Calculated properties

## SnSi<sub>5</sub> (tin silicide) (space group R32, No. 155)
PET-OMat-S (machine-learned potential) results
energy of formation: 0.1 eV/atom

## intermetallic FeW<sub>3</sub> (space group Fm-3m, No. 225)
r2SCAN meta-GGA results
energy of formation: 0.2 eV/atom

## Sc2NbMo3 (space group R-3m)
PET-MAD-S 1.6 (machine-learned potential) results
energy of formation: 0.0 eV/atom

## NbTiMoS<sub>6</sub> (niobium titanium molybdenum sulfide) (space group P3m1, No. 156)
rev-vdW-DF2 results
energy of formation: -1.3 eV/atom